DFT results

According to HISS, the (100) surface of MnFeGe [Pnma] (12.8 Å film) has a density of states within about 0.2 eV of the Fermi level of 0.268 states/eV per atom, a spin polarisation near the Fermi level of 7.04 % and a largest spin moment on one atom of 4.106 μB.